PBE run on ordered Sc0.5Ga0.5N (P3m1) (remark: without LO-TO splitting) finished: highest phonon wavenumber at q = 0 (without LO–TO splitting) = 601 cm⁻¹
LDA run on MnPtAgGa (F-43m) finished: E_form = -0.1 eV per atom